{"formula": "Al1 Cs1 H4", "sg": "No. 216", "xc": "r2SCAN", "remark": "doubtful", "hole mass (harmonic mean over directions) [m_e]": 1.700}
{"formula": "Al1 In4 P4 Sb1", "sg": "No. 160", "xc": "PET-MAD-S 1.6 (machine-learned potential)", "shear modulus (Hill average) [GPa]": 27.94, "Young's modulus (Hill average) [GPa]": 72.83, "elastic constant C11 [GPa]": 102.2, "elastic constant C12 [GPa]": 42.46, "elastic constant C13 [GPa]": 37.19, "elastic constant C33 [GPa]": 118.2}
{"formula": "As1 Ba2 K2 P1", "sg": "No. 115", "xc": "PBEsol+D3(BJ)", "remark": "doubtful: it includes the strain energy of another functional's geometry", "energy of mixing from KBaP and KBaAs in the F-43m structure [meV/atom]": 1.413}
{"formula": "Al2 Rh1 Ru2 Ti1", "sg": "No. 65", "case": "uniaxial [010] strain of -1.2%", "xc": "r2SCAN+SOC", "volume [Å³ per atom]": 13.6}